amorphous form of InGaZnO4, Zn atom (bonded to 4 O at 1.87 to 2.11 Å), defect-free quenched configuration #8
functional: DFT (r2SCAN)
remark: such values missed their lab check; a learned potential made the glass; the sign means little, as η is near 1
⁶⁷Zn C_Q: -24.7 MHz
electric-field-gradient (EFG) asymmetry η: 0.92